First-principles data

| Crystal | Symmetry | System | Method | Result | measured |
|---|---|---|---|---|---|
| triclinic Bi1 S2 V1 | P-1 | - | HSE06 | calculated band gap 0.00 eV | - |
| orthorhombic Br3 Cd1 H4 N1 | Pnma | - | r2SCAN+rVV10 | calculated direct band gap 3.54 eV | - |
| orthorhombic La3 Mg4 Sn4 | Immm | - | r2SCAN | net spin moment with SOC 0.87 μB per formula unit | - |
| orthorhombic Cd1 Cs2 F5 K1 | Immm | - | r2SCAN | K quadrupolar coupling constant CQ (absolute value) 2.31 MHz; position of the highest-frequency peak in the potassium NQR spectrum 1.26 MHz; EFG Vzz (Cd) 0.43 ×10²¹ V/m²; η of the EFG at Cd 0.17 | - |
| HgS | P63/m | - | r2SCAN+rVV10 | calculated direct band gap 0.05 eV; calculated Eg (with SOC) 0.00 eV | HgS (α (cinnabar, hexagonal), P3121): band gap = 2.0 eV |
| C11H15Cl2N2O3Re | P21 | - | r2SCAN+rVV10 | number of electrons in occupied 2p states per N atom 3.4; nitrogen 2p band centre (filled states only, valence band top at zero) -6.25 eV; number of electrons in occupied 1s states per H atom 0.6; hydrogen 1s band centre (filled states only, valence band top at zero) -5.75 eV; number of electrons in occupied 5d states per Re atom 4.7; rhenium 5d band centre (filled states only, valence band top at zero) -3.85 eV | - |
| tetragonal ordered Ca4Sb2.5P0.5 | I-4 | - | r2SCAN+rVV10 | ⟨V_Bader⟩(Ca) 15.1 Å^3; ⟨V_Bader⟩(Sb) 48.4 Å^3; ⟨V_Bader⟩(P) 40.3 Å^3 | - |
| monoclinic Ca2 Ge2 Ni1 | C2/m | - | r2SCAN | resistivity–mean free path product along the worst axis 41.2 ×10⁻¹⁶ Ω m² | - |
| trigonal P2 Ti1 V1 | P-3m1 | - | r2SCAN | distance between the nearest vanadium and phosphorus atoms 2.46 Å; distance between the nearest titanium and phosphorus atoms 2.49 Å | - |
| α-UOF4 | - | - | r2SCAN shifted to the HSE06 gap | ordinary refractive index at 589 nm 1.67; index of refraction for c-polarized light (589 nm) 1.72 | - |
| hexagonal Ir12 Mg2 P7 | P-6 | Mössbauer hyperfine parameters of 193Ir | r2SCAN | mean IS (vs. metallic Ir) -0.83 mm/s | - |
| C12H9EuN2O8 | Cc | - | r2SCAN+rVV10 | Eu local moment 6.00 μ_B | - |
| monoclinic La6 P1 Sb2 Se3 | C2/m | - | r2SCAN+rVV10 | unscreened Drude ħω_p 3.09 eV; minimum principal-axis bare plasma energy ħω_p,min 2.72 eV; lowest plasmon energy 1.37 eV; width of the transparent window on the high-energy side of the plasmon 0.31 eV; percentage of solar radiation absorbed by an opaque slab 61 %; VLT (10 nm film) 55 % | - |
| orthorhombic F7 Fe1 Mn1 Na2 | Imma | - | r2SCAN+U | formation energy relative to the convex hull 24 meV/atom; mass per unit volume 3.29 g/cm3 | - |
| La3Co | Pnma | - | r2SCAN | saturation magnetisation μ_0M_s 0.044 T; spin polarisation at the Fermi level 25 % | - |
| monoclinic Ga2 Mn1 Pd6 | C2/m | - | r2SCAN | C11 215 GPa; C12 155 GPa; C13 114 GPa; C22 197 GPa; C23 143 GPa; C33 237 GPa | - |